DFT results

When Ge–N bond breaking by HF(aq) aided by H₃O⁺(aq) at an oxidized germanium nitride surface (cluster model: GeF₃-NH₂) (3 more waters included explicitly, 1 mol dm⁻³ etchant with its components already associated, proceeds associatively) is calculated with r2SCAN-D4/SMD//B3LYP-D4 (remark: this method missed its lab check), the TS4 free energy referenced to the infinitely separated reactants (Ge–N bond rupture and H transfer, 25 °C) is 0.9 kJ/mol and the ΔG of the product complex vs. separated reactants (25 °C) is -123.5 kJ/mol.

We ran PBEsol ΔSCF on r2SCAN+rVV10 geometries on a C atom (in C6H16NSi; bonded to 3 H and Si; one of 2 alike) of the adsorbed product of the step O-H* + SiMe3(NEt2) → O-SiMe2(NEt2)* + CH4 on amorphous SiO₂ surface at a coverage of 4.1 OH per nm² (adsorbate coverage of 0.69 per nm²) (remark: not checked against measurements; one small patch, and a learned potential made the glass; the surface is metastable, as it has a lower form; the product may have lower forms) and found that its core-level C 1s binding-energy shift (relative to C bonded to 3 H and Si in gaseous SiMe3(NEt2)) is 0.15 eV.

We ran r2SCAN on a Ga atom (bonded to 4 O; 2.97 Å from the defect) at interstitial H (charge +1; as a hydroxyl; nearest metals Ga at 2.4 Å, Ga at 2.4 Å, Ga at 2.8 Å, Zn at 2.9 Å and Ga at 3.0 Å) in amorphous In-Ga-Zn oxide (In:Ga:Zn = 1:4:1) (remark: such values missed their lab check; a learned potential made the glass) and found that its C_Q (e²qQ/h) of ⁷¹Ga is 12.0 MHz and its quadrupolar asymmetry is 0.68.

We ran HISS on N on O's site with added F near the interface of amorphous SiO2 on amorphous InGaZnO4 (3.0 Å into the amorphous InGaZnO4 from interface 1) (remark: one site in one model; a metastable level in HSE06; the glass itself may hold the carrier; includes a wider rearrangement of the stack; its depth differs with its charge; the same calculation in HSE06 missed its lab check) and found that its ε(+1/0) − E_VBM, a-InGaZnO₄ is 3.01 eV and its ε(0/-1) − E_VBM, a-InGaZnO₄ is 3.44 eV.